Calculated properties

W (space group Im-3m), Sn on W's site at the ⟨100⟩ edge dislocation, Burgers vector ⟨100⟩, line along ⟨011⟩, glide plane (011), one defect per 8.9 Å of line | GGA-PBEsol | nearest-neighbor distance of Sn at the dislocation core 2.65 Å | Löwdin charge on Sn at the dislocation core -0.35 e | distance of the lowest-energy site from the dislocation core centre 1.5 Å | excess Voronoi cell volume at its preferred segregation site in the solute-free core 24.5 %
Sn atom dissolved interstitially in amorphous La2O3, charge state +3, averaged over the lowest-energy site in each cell | r²SCAN (remark: this method missed its lab check; a learned potential made the glass; an electronic state is unsure) | shortest interatomic distance from Sn 2.00 Å